Simulation summary

compound & case & theory & remark & distance from the attacked Ca to the leaving O [Å] & distance from the attacked Ca to the molecule's attacking H [Å] & distance from the molecule's attacking H to the transferred H [Å] & distance from the leaving O to the transferred H [Å] \\
\hline
a-CaMgSi$_2$O$_6$ & reaction Ca-O + H2 → Ca-H + H-O of one molecule with one Ca-O bond, at one 2.24 Å bond picked for a low transition state, with the attacked Ca bonded to 5 O, and the leaving O to 1 Si, 1 Mg and 1 Ca at angles of 99° and 107° to the bond, in the product & r²SCAN+rVV10 & a learned potential made the glass; other bonds change too; the attacked bond doesn't fully break & 2.43 & 2.17 & 2.97 & 1.00 \\